{"formula": "reaction HCOCl⁺(g) → ClCO(g) + H⁺(g)", "xc": "ωB97M-V//ωB97X-D3(BJ)", "remark": "not checked against measurements", "dissociation energy at 0 K [eV]": 5.99}
{"formula": "the gas-phase dissociation nPr⁻ → CH3CH2CH + H⁻", "case": "parent molecule: propyl radical", "xc": "ωB97M-V//ωB97X-D3(BJ)", "remark": "not checked against measurements; a ground state's spin is unsure; the ion is at best metastable", "dissociation energy at 0 K [eV]": 3.78}
{"formula": "the gas-phase dissociation GaMe2(dmae)⁺ → GaMe(dmae)⁺ + CH3", "case": "dmae: 2-dimethylaminoethoxo", "xc": "ωB97M-V//ωB97X-D3(BJ)", "remark": "not checked against measurements", "dissociation energy at 0 K [eV]": 0.44}
{"formula": "reaction HfS₂⁺(g) → HfS(g) + S⁺(g)", "xc": "ωB97M-V//ωB97X-D3(BJ)", "remark": "not checked against measurements", "dissociation energy at 0 K [eV]": 6.61}
{"formula": "gas-phase dissociation NHEt⁻ → C2H5⁻ + NH", "case": "parent molecule: ethylaminyl radical", "xc": "ωB97M-V//ωB97X-D3(BJ)", "remark": "not checked against measurements", "dissociation energy at 0 K [eV]": 4.13}
{"formula": "gas-phase reaction InCl₂Br⁻ → InCl₂ + Br⁻", "xc": "ωB97M-V//ωB97X-D3(BJ)", "remark": "not checked against measurements", "dissociation energy at 0 K [eV]": 2.32}
{"formula": "gas-phase dissociation MoO2(OEt)⁻ → MoO(OEt) + O⁻", "xc": "ωB97M-V//ωB97X-D3(BJ)", "remark": "not checked against measurements", "dissociation energy at 0 K [eV]": 6.63}
{"formula": "gas-phase dissociation Si(SiMe3)F3⁻ → Si(SiMe3)F2⁻ + F", "xc": "ωB97M-V//ωB97X-D3(BJ)", "remark": "not checked against measurements; the ion is at best metastable; a dipole-bound anion wouldn't show in this basis", "dissociation energy at 0 K [eV]": 4.72}
{"formula": "gas-phase dissociation NbF5(NH3)⁻ → NbF4(NH3)⁻ (as loosely held pieces) + F", "xc": "ωB97M-V//ωB97X-D3(BJ)", "remark": "not checked against measurements", "dissociation energy at 0 K [eV]": 5.93}
{"formula": "gas-phase dissociation AlMeF2⁻ → AlF2 + CH3⁻", "xc": "ωB97M-V//ωB97X-D3(BJ)", "remark": "not checked against measurements", "dissociation energy at 0 K [eV]": 3.96}
{"formula": "gas-phase dissociation MgMe(OH)⁻ → MgMe⁻ + OH", "xc": "ωB97M-V//ωB97X-D3(BJ)", "remark": "not checked against measurements", "dissociation energy at 0 K [eV]": 3.96}
{"formula": "reaction FeCl(CO)₃⁺(g) → FeCl(CO)₂(g) + CO⁺(g)", "xc": "ωB97M-V//ωB97X-D3(BJ)", "remark": "not checked against measurements; far from the other functionals; a ground state's spin is unsure", "dissociation energy at 0 K [eV]": 7.31}
{"formula": "gas-phase reaction TiH₃Cl⁻ → TiH₃ + Cl⁻", "xc": "ωB97M-V//ωB97X-D3(BJ)", "remark": "not checked against measurements", "dissociation energy at 0 K [eV]": 2.85}
{"formula": "PbO⁺ + F dissociation pathway of isolated PbOF⁺", "xc": "ωB97M-V//ωB97X-D3(BJ)", "remark": "not checked against measurements; a ground state's spin is unsure", "dissociation energy at 0 K [eV]": 2.13}
{"formula": "the gas-phase dissociation Bi(SiH3)⁻ → Bi + SiH3⁻", "xc": "ωB97M-V//ωB97X-D3(BJ)", "remark": "not checked against measurements", "dissociation energy at 0 K [eV]": 2.24}
{"formula": "gas-phase dissociation Hf(NMe2)(OMe)⁺ → Hf(OMe) + NMe2⁺", "xc": "ωB97M-V//ωB97X-D3(BJ)", "remark": "not checked against measurements; a ground state's spin is unsure; the ion is taken intact, though it has a lower isomer", "dissociation energy at 0 K [eV]": 6.61}
{"formula": "reaction CBrI₂⁺(g) → CBrI(g) + I⁺(g)", "xc": "ωB97M-V//ωB97X-D3(BJ)", "remark": "not checked against measurements", "dissociation energy at 0 K [eV]": 4.49}
{"formula": "the gas-phase dissociation AuCl(PMe3)⁻ (in loosely held pieces) → Au(PMe3) + Cl⁻", "xc": "ωB97M-V//ωB97X-D3(BJ)", "remark": "not checked against measurements; the ion is at best metastable; a dipole-bound anion wouldn't show in this basis", "dissociation energy at 0 K [eV]": 0.56}
{"formula": "removal of one neutral fluorine atom from gaseous HfF₃⁻ to leave HfF₂⁻", "xc": "ωB97M-V//ωB97X-D3(BJ)", "remark": "not checked against measurements", "dissociation energy at 0 K [eV]": 7.02}
{"formula": "the gas-phase dissociation FeBr(CO)2⁺ → FeBr(CO) + CO⁺", "xc": "ωB97M-V//ωB97X-D3(BJ)", "remark": "not checked against measurements", "dissociation energy at 0 K [eV]": 7.25}
{"formula": "gas-phase dissociation MnMe(CO)2⁻ → Mn(CO)2⁻ + CH3", "xc": "ωB97M-V//ωB97X-D3(BJ)", "remark": "not checked against measurements; spin-contaminated; a ground state's spin is unsure", "dissociation energy at 0 K [eV]": 2.94}
{"formula": "gas-phase dissociation Ir(EtCp)(CO)2⁺ → Ir(CO)2 + EtCp⁺", "xc": "ωB97M-V//ωB97X-D3(BJ)", "remark": "not checked against measurements; a ground state's spin is unsure", "dissociation energy at 0 K [eV]": 4.82}
{"formula": "the gas-phase dissociation CF3CH=CF2⁻ → CF3CCF2 + H⁻", "case": "parent molecule: 1,1,3,3,3-pentafluoropropene", "xc": "ωB97M-V//ωB97X-D3(BJ)", "remark": "not checked against measurements", "dissociation energy at 0 K [eV]": 4.35}
{"formula": "Al(OH₂)⁺ + H dissociation pathway of isolated AlH(OH₂)⁺", "xc": "ωB97M-V//ωB97X-D3(BJ)", "remark": "not checked against measurements", "dissociation energy at 0 K [eV]": 1.11}